First-principles data

1. α-quartz SiO2 in P3221, Cr on Si's site, charge -2, spin 2, about C2 symmetry, nucleus: O with 2 Si at 1.60 to 1.61 Å, 3.57 Å from the atom with the most spin, mean of 4 alike: PBEsol on HSE06 geometries a_iso(¹⁷O) -1.11 MHz, ¹⁷O axial hyperfine parameter b with A∥ = a + 2b -0.27 MHz, e²qQ/h for ¹⁷O -5.35 MHz, net spin within the atom's Voronoi cell 0.009 electrons
2. alpha-Al2O3, native O interstitial (O_{i}), charge -1, spin 1/2, about C2 symmetry, nucleus: O with 4 Al at 1.82 to 1.99 Å, 2.16 Å from the atom with the most spin, mean of 2 alike: PBEsol on HSE06 geometries (remark: this charge is never the stable one) a_iso(¹⁷O) -28.5 MHz, ¹⁷O axial hyperfine parameter b with A∥ = a + 2b -8.33 MHz, e²qQ/h for ¹⁷O 1.86 MHz, net spin within the atom's Voronoi cell 0.048 electrons